DFT results

Task: estimate the r2SCAN meta-GGA result for tetragonal Ta5Mo4Mn in P4/mmm, tetragonal.
Answer: B_0 243 GPa

Task: estimate the r2SCAN+U+rVV10 result for triclinic Ba16PbMn7I48 in P-1, triclinic.
Answer: B_0 21 GPa

Task: estimate the r2SCAN meta-GGA result for Sr7RhRu8F48 in P1.
Answer: B_0 31 GPa

Q: What does r2SCAN meta-GGA give for tetragonal ScNiGa5 in P4/mmm, tetragonal?
A: The B_0 is 98 GPa.

Q: What does r2SCAN+rVV10 give for tetragonal Sr2ZnAsN in P4/mmm, tetragonal?
A: The B_0 is 66 GPa.

Q: What does r2SCAN+rVV10 give for tetragonal TiPd6Bi in P4/mmm, tetragonal?
A: The B_0 is 170 GPa.

Q: What does r2SCAN meta-GGA give for hexagonal BaGaSi in P-6m2, hexagonal?
A: The B_0 is 54 GPa.

Task: estimate the r2SCAN+rVV10 result for ZnGaPS in R3m.
Answer: B_0 85 GPa

Task: estimate the r2SCAN+rVV10 result for monoclinic In15IrSe16S8 in Cm, monoclinic.
Answer: B_0 17 GPa

Q: What does r2SCAN meta-GGA give for rhombohedral Ti4V7MoO28 in R3, rhombohedral?
A: The B_0 is 63 GPa.

Q: What does r2SCAN meta-GGA give for tetragonal Ba2Sr2As2O in I4/mmm, tetragonal?
A: The B_0 is 47 GPa.

Q: What does r2SCAN meta-GGA give for Sc4TaRu5 in P4/mmm?
A: The B_0 is 173 GPa.

Q: What does r2SCAN meta-GGA give for chalcopyrite InAlAs2 in I-42d, tetragonal?
A: The B_0 is 67 GPa.

Q: What does r2SCAN meta-GGA give for UHf3N4 in R-3m?
A: The B_0 is 253 GPa.

Q: What does r2SCAN meta-GGA give for orthorhombic Tb2Co2Al in Immm, orthorhombic?
A: The B_0 is 83 GPa.

Task: estimate the r2SCAN meta-GGA result for trigonal GaSnO3 in P-31m, trigonal.
Answer: B_0 109 GPa